Simulation summary

formula & symmetry & system & experiment & method & remark & result \\
\hline
Sr$_2$GeAs$_2$TeO$_{12}$ & C2/m, monoclinic & - & - & hybrid DFT (HSE06) & - & ρ 5.11 g/cm^3; E$_{compound}$ − E$_{competing}$ phases 19 meV per atom \\
Mg$_{12}$As$_3$N$_5$ & Ia$\bar{3}$d, cubic & - & - & r²SCAN+rVV10 & - & atomic volume 16.1 Å³/atom \\
B2SO6 & P21/c & - & - & r²SCAN+rVV10 & - & E$_{compound}$ − E$_{competing}$ phases 39 meV per atom \\
Mn2Ga2Se5 & P-3m1 & - & - & r²SCAN+rVV10 & - & ΔE$_f$ -0.79 eV/atom \\
ScTi2N3 & I4/mmm & - & - & DFT (r2SCAN) & - & shear modulus of elasticity 190 GPa; elastic modulus (E) 460 GPa \\
Mg$_2$MnN$_2$ & Ibam, orthorhombic & - & - & r²SCAN+rVV10 & - & magnetic moment per atom 0.00 Bohr magnetons per atom \\
Hf$_2$PdN (110) & P4/nmm, tetragonal & - & - & DFT (r2SCAN) & - & surface energy γ 1.53 J m-2 \\
Ga$_2$Al$_4$O$_9$ & C2/m, monoclinic & - & - & DD-r²SCANH with spin-orbit coupling & - & energy by which the lowest direct gap exceeds the band gap with the DD-r2SCANH functional 0.10 eV \\
CeSi & I41/amd & - & - & DFT (r2SCAN) & - & bulk modulus B 64 GPa \\
Pb$_{12}$Ti$_{11}$RuO$_{35}$F & Fmm2, orthorhombic & - & - & DFT (r2SCAN) & - & ρ 7.87 g/cm^3; E$_{compound}$ − E$_{competing}$ phases 18 meV per atom; E$_{coh}$ per atom 5.64 eV/atom \\
Ta$_3$Co$_3$GaSiAs & C222, orthorhombic & - & - & DFT (r2SCAN) & - & atomic volume 15.0 Å³/atom \\
Ba3Ti3O6(BO3)2 & P-62m & - & - & hybrid DFT (HSE06) & - & calculated minimum direct band gap 4.17 eV; calculated band gap with SOC 3.75 eV; ρ 5.03 g/cm^3; E$_{compound}$ − E$_{competing}$ phases 21 meV per atom \\
ZrRhSb (100) & Pnma, orthorhombic & - & - & DFT (r2SCAN) & - & electron work function 3.08 eV \\
Zn$_2$SiO$_4$-II & - & - & Zn2SiO4 (willemite, R-3): band gap 5.4 eV & hybrid DFT (HSE06) & - & calculated VBM–CBM gap 4.69 eV \\
Au$_3$NbTe$_4$ (311) & P$\bar{4}$3m, cubic & - & - & r²SCAN+rVV10 & may be polar & surface energy γ 0.57 J m-2 \\
alpha-Se$_4$N$_4$ (021) & - & - & - & r²SCAN+rVV10 & - & surface energy γ 0.20 J m-2 \\
AlN & Pm$\bar{3}$n, cubic & - & AlN (hexagonal, P63mc): formation enthalpy -318 kJ/mol (298 K) & DFT (r2SCAN) & - & ΔE$_f$ -1.50 eV/atom \\
HoHfPt$_6$ & P4/mmm, tetragonal & - & - & DFT (r2SCAN) & 4f moments left out & magnetic moment per atom 0.00 Bohr magnetons per atom \\
SmTc2Si2 & I4/mmm & (105) surface & - & DFT (r2SCAN) & - & electron work function 3.77 eV \\
Sc$_2$Ti$_3$O$_9$ & C2/c, monoclinic & - & - & the study of doping limits (r²SCAN, against HSE06's band edges) & - & lowest Fermi level attainable by p-type doping, referenced to the VBM 2.34 eV; n-type pinning energy below the CBM 0.35 eV \\
Cu$_{16}$Zn$_8$ThGe$_7$S$_{32}$ & Cm, monoclinic & - & - & B3LYP & - & ρ 4.25 g/cm^3 \\
HfMnCo4 & F-43m & - & - & DFT (r2SCAN) & - & magnetic moment per atom 1.58 Bohr magnetons per atom \\
RhSnF$_7$ & Imma, orthorhombic & - & - & DFT (r2SCAN) & - & magnetic moment per atom 0.00 Bohr magnetons per atom \\
Ni$_8$CrGe$_7$Te$_8$O$_{48}$ & C2, monoclinic & - & - & r²SCAN+U & - & bulk modulus B 159 GPa \\
Ti$_2$Ge & Pnma, orthorhombic & - & - & DFT (r2SCAN) & - & shear modulus of elasticity 73 GPa; elastic modulus (E) 185 GPa \\
Ba$_{15}$PbCu$_8$W$_8$O$_{48}$ & Pm, monoclinic & - & - & r²SCAN+U & - & atomic volume 13.5 Å³/atom \\
Ba$_2$CaO$_2$Br$_2$ & I4/mmm, tetragonal & - & - & DFT (r2SCAN) & - & atomic volume 24.2 Å³/atom \\
Zn3Ga6SnGe2As3P9 & Cm & - & - & DFT (PBEsol) & - & ρ 4.57 g/cm^3; E$_{compound}$ − E$_{competing}$ phases 15 meV per atom \\
Ba$_7$Cu$_8$ZnSi$_{16}$O$_{48}$ & P1, triclinic & - & - & hybrid DFT (HSE06) & the magnetic order is undecided & magnetic moment per atom 0.00 Bohr magnetons per atom \\
Mg$_3$CdSe$_4$ (331) & P$\bar{4}$3m, cubic & - & - & r²SCAN+rVV10 & - & surface energy γ 0.74 J m-2 \\
Li$_{10}$Ca$_2$Te$_3$Se$_4$ & P$\bar{3}$m1, trigonal & - & - & hybrid DFT (HSE06) & - & calculated minimum direct band gap 3.20 eV; calculated band gap with SOC 2.30 eV \\
Al$_2$TeO$_6$ (010) & Pbcn, orthorhombic & - & - & DFT (r2SCAN) & - & ionization potential 7.56 eV \\